DFT results

RPBE predicts that Al5Ir (R-3c) has a density of states N(E) averaged over approximately E_F ± 0.4 eV of 0.423 states/eV per atom.
PBEsol gives AlTiY2O6 (Fm-3m) a net magnetic moment μ of 0.1 μB/atom.